Simulation summary

With r²SCAN, we obtain for RuReSc2(100) surface (Fm-3m) a work function of 3.16 eV. With r²SCAN, we obtain for C15 Mg2La(311) surface (Fd-3m) a work function of 3.26 eV. Calculations on the (102) surface of AgCuSnTe3 (P21/m) with r²SCAN+rVV10 yield a work function of 5.06 eV. Calculations on Zr2CS2(0001) surface (P-3m1) with r²SCAN+rVV10 yield a work function of 6.39 eV. Calculations on Re2TaTi(10-11) surface (R-3m) with PBEsol yield a work function of 3.96 eV. Calculations on Au2Ag3K(11-20) surface (P6/mmm) with r²SCAN yield a work function of 3.59 eV. With r²SCAN, we obtain for Be2NbC2(0001) surface (P-3m1) a work function of 3.81 eV. Calculations on Mn5Si3-type Zr5Si3(10-12) surface with r²SCAN yield a work function of 3.80 eV. Calculations on K8CsBr(100) surface (I4/mmm) with r²SCAN+rVV10 yield a work function of 2.15 eV. With r²SCAN, we obtain for RhRe2B(010) surface (Cmcm) a work function of 4.96 eV. Calculations on HgLi3(221) surface (Pm-3m) with r²SCAN yield a work function of 2.99 eV. Calculations on CrYB4(211) surface (Pbam) with r²SCAN+rVV10 yield a work function of 4.14 eV. Calculations on Pt2CaSi2(112) surface (I4/mmm) with r²SCAN yield a work function of 4.20 eV. With r²SCAN, we obtain for the (001) surface of Pr2BC2 (C2/m) a work function of 3.40 eV. With r²SCAN+rVV10, we obtain for AlGaSc2(331) surface (Fm-3m) a work function of 3.88 eV. With r²SCAN, we obtain for the (001) surface of Hf5ON4 (I4/m) a work function of 2.29 eV. With r²SCAN+rVV10, we obtain for Au2Cs(110) surface (Pmma) a work function of 2.90 eV. With r²SCAN, we obtain for Pt3Ni3Co2Fe(001) surface (C2) a work function of 5.06 eV. Calculations on PtFeSb6(100) surface (Pn-3) (no spin) with r²SCAN yield a work function of 4.58 eV. Calculations on MoTi2Si(120) surface (Ama2) with r²SCAN yield a work function of 3.74 eV. Calculations on Mo2SiAs(0001) surface (P-6m2) with r²SCAN yield a work function of 5.24 eV. With r²SCAN, we obtain for Al3Ru(116) surface (I4/mmm) a work function of 4.38 eV. Calculations on TiHfO(131) surface (Cmmm) with r²SCAN yield a work function of 3.30 eV. Calculations on AlTcSc2(311) surface (Fm-3m) with r²SCAN+rVV10 yield a work function of 3.62 eV. With r²SCAN, we obtain for PtPdOs2Zr2Hf2Sb4(11-20) surface (R3m) a work function of 4.10 eV. Calculations on the (123) surface of Sc6Ag5 (Immm) with r²SCAN yield a work function of 3.53 eV. With r²SCAN, we obtain for W3Nb12La2O37(20-1) surface (C2/m) a work function of 2.99 eV. Calculations on Al5Cu4Ni(11-1) surface (C2/m) (no spin) with r²SCAN yield a work function of 4.35 eV. With r²SCAN, we obtain for PtFe3(210) surface (Pm-3n) a work function of 4.50 eV. With r²SCAN, we obtain for a (10-12) slab of Ti5Si3 (pentatitanium trisilicide) (P63/mcm) a work function of 4.08 eV. Experiment gives Ti5Si3 (P63/mcm) a work function of 3.71 eV. Calculations on BeTc4MoSi2(110) surface (I4/mcm) with r²SCAN yield a work function of 4.64 eV. Calculations on Be3Ni2Zr(11-21) surface (P6/mmm) with r²SCAN+rVV10 yield a work function of 4.29 eV.